Simulation summary

* Ta5MoPt10 [Immm]: r2SCAN Ta–neighbour distance averaged over the 12 closest atoms 2.817 Å
* Ta2MoPt5 [Cmmm]: r2SCAN Ta–neighbour distance averaged over the 12 closest atoms 2.807 Å